Formula & Case & Method & Remark & Result \\
\hline
β-Si3N4(0001) with 6.0 NH2 and 6.0 NH per nm² & Cl atom (in ClH3NSi; bonded to Si) of the adsorbed product of the step N-SiHCl2* + NH3 → N-SiHCl(NH2)* + HCl (earlier: SiHCl3 binds at N-H and loses Cl as HCl), coverage 0.67 per nm² & r2SCAN+rVV10 & the product may have lower forms & d_Cl-Si 2.09 Å; z coordinate relative to the highest non-hydrogen atom of the slab without adsorbate 2.6 Å \\
clean (010) face of orthorhombic NiSi (Pnma, shortest axis b) & Cl atom (bonded to Si of the surface) of reacted SiMe3Cl (split into C3H9Si (on Si) and Cl (on Si)), adsorbate coverage of 0.89 per nm² & r2SCAN+rVV10 & the thin slab distorts; the surface is metastable, as it has a lower form; other products may be lower & adsorbate–surface Cl–Si bond length 2.11 Å; z coordinate relative to the highest non-hydrogen atom of the slab without adsorbate 2.0 Å \\
adsorbate-free Si(100) with buckled Si-Si dimers in a p(2×2) arrangement & Cl atom (bonded to Si, and to Si of the surface) of intact adsorbed SiMe2Cl2, adsorbate coverage of 0.85 per nm² & r2SCAN+rVV10 & at best metastable, as a reacted form is lower & d_Cl-Si 2.14 Å; adsorbate–surface Cl–Si bond length 2.50 Å; z coordinate relative to the highest non-hydrogen atom of the slab without adsorbate 1.6 Å \\
bare, unpassivated (-111) surface of the monoclinic polymorph of HfO$_{2}$ & Cl atom (bonded to Si, and to Hf of the surface) of intact adsorbed SiMe3Cl, adsorbate coverage of 0.76 per nm² & r2SCAN+rVV10 & at best metastable, as a reacted form is lower & d_Cl-Si 2.13 Å; adsorbate–surface Cl–Hf bond length 2.95 Å; z coordinate relative to the highest non-hydrogen atom of the slab without adsorbate 1.5 Å \\
α-cristobalite SiO$_{2}$(101) with 4.9 Q³ silanols/nm² & Cl atom (in ClH2OSi; bonded to Si) of the adsorbed product of the step O-SiHCl2* + H2O → O-SiHCl(OH)* + HCl (earlier: SiHCl3 binds at O-H and loses Cl as HCl), adsorbate coverage of 0.61 per nm² & r2SCAN+rVV10 & the product may have lower forms & d_Cl-Si 2.05 Å; z coordinate relative to the highest non-hydrogen atom of the slab without adsorbate 2.2 Å \\
Ru(0001) with one hcp-bound O atom per four top-layer Ru atoms (2×2 periodicity) & Cl atom (in Cl2Si; bonded to Si, and to Ru of the surface) of reacted SiHCl3 (split into Cl2Si (on O and Ru), H (on Ru) and Cl (on Ru)), adsorbate coverage of 0.99 per nm² & r2SCAN+rVV10 & other products may be lower & d_Cl-Si 2.19 Å; adsorbate–surface Cl–Ru bond length 2.47 Å; z coordinate relative to the highest non-hydrogen atom of the slab without adsorbate 1.3 Å \\
bare RuAl(110) & Cl atom (in ClSi; bonded to Si) of reacted Si2Cl6 (split into Cl3Si2 (on Ru) and 3 × Cl (on Al and Ru)), coverage 1.00 per nm² & r2SCAN+rVV10 & other products may be lower & d_Cl-Si 2.03 Å; z coordinate relative to the highest non-hydrogen atom of the slab without adsorbate 3.8 Å \\
bare, unpassivated amorphous InGaZnO$_{4}$ & Cl atom (in Cl3Si; bonded to Si; one of 2 alike) of reacted SiCl4 (split into Cl3Si (on O and Zn) and Cl (on Ga)), adsorbate coverage of 0.86 per nm² & r2SCAN+rVV10 & one small patch, and a learned potential made the glass; other products may be lower & d_Cl-Si 2.01 Å; z coordinate relative to the highest non-hydrogen atom of the slab without adsorbate 0.7 Å \\
hydroxylated α-Al2O3(0001), with 15.3 bridging OH per nm² & Cl atom (in ClHSi; bonded to Si) of the adsorbed product of the step O-H* + O-SiHCl2* → (O)2SiHCl* + HCl (earlier: SiHCl3 binds at O-H and loses Cl as HCl), coverage 0.73 per nm² & r2SCAN+rVV10 & the product may have lower forms & d_Cl-Si 2.10 Å; z coordinate relative to the highest non-hydrogen atom of the slab without adsorbate 2.6 Å \\
(NH$_{2}$ + H)/AlN(10-10) (one Al-NH$_{2}$ bond per top Al, one N-H bond per top N) & Cl atom (in ClH2Si; bonded to Si; accepting 3 H bonds from N) of the adsorbed product of the step N-H* + SiH2Cl2 → N-SiH2Cl* + HCl, adsorbate coverage of 1.08 per nm² & r2SCAN+rVV10 & the product may have lower forms & d_Cl-Si 2.42 Å; smallest hydrogen–acceptor separation in hydrogen bonds donated to this atom by nitrogen 2.54 Å; z coordinate relative to the highest non-hydrogen atom of the slab without adsorbate 1.7 Å \\
clean Rh(111) surface & Cl atom (bonded to Si, and to Rh of the surface) of intact adsorbed SiMe3Cl, adsorbate coverage of 1.01 per nm² & r2SCAN+rVV10 & at best metastable, as a reacted form is lower & d_Cl-Si 2.14 Å; adsorbate–surface Cl–Rh bond length 2.49 Å; z coordinate relative to the highest non-hydrogen atom of the slab without adsorbate 2.6 Å \\
clean (100) surface of TiN & Cl atom (bonded to Si, and to Ti of the surface; one of 3 alike) of intact adsorbed SiHCl3, adsorbate coverage of 0.86 per nm² & r2SCAN+rVV10 & at best metastable, as a reacted form is lower & d_Cl-Si 2.19 Å; adsorbate–surface Cl–Ti bond length 2.67 Å; z coordinate relative to the highest non-hydrogen atom of the slab without adsorbate 2.6 Å \\
clean Ir(111) surface & Cl atom (in CH3Cl2Si; bonded to Si, and to Ir of the surface) of reacted SiMeCl3 (split into CH3Cl2Si (on Ir) and Cl (on Ir)), adsorbate coverage of 0.98 per nm² & r2SCAN+rVV10 & other products may be lower & d_Cl-Si 2.20 Å; adsorbate–surface Cl–Ir bond length 2.51 Å; z coordinate relative to the highest non-hydrogen atom of the slab without adsorbate 2.6 Å \\
bare Mo(110) & Cl atom (bonded to Si, and to Mo of the surface; one of 4 alike) of intact adsorbed Si2Cl6, coverage 0.89 per nm² & r2SCAN+rVV10 & at best metastable, as a reacted form is lower & d_Cl-Si 2.07 Å; adsorbate–surface Cl–Mo bond length 2.73 Å; z coordinate relative to the highest non-hydrogen atom of the slab without adsorbate 2.8 Å \\
hydroxylated (-111) surface of monoclinic ZrO$_{2}$ with 4.5 bridging OH groups per nm² & Cl atom (in Cl2HSi; bonded to Si) of reacted SiHCl3 (split into Cl2HSi (on O and Zr) and Cl (on Zr)), adsorbate coverage of 0.75 per nm² & r2SCAN+rVV10 & other products may be lower & d_Cl-Si 2.15 Å; z coordinate relative to the highest non-hydrogen atom of the slab without adsorbate 3.1 Å \\
bare CoSi2(111), ending in a Si-Co-Si trilayer & Cl atom (bonded to Si and Co of the surface) of reacted GeCl4 (split into Cl3Ge (on Co and Si) and Cl (on Co and Si)), coverage 0.91 per nm² & r2SCAN+rVV10 & other products may be lower & adsorbate–surface Cl–Si bond length 2.15 Å; adsorbate–surface Cl–Co bond length 2.40 Å; z coordinate relative to the highest non-hydrogen atom of the slab without adsorbate 1.6 Å \\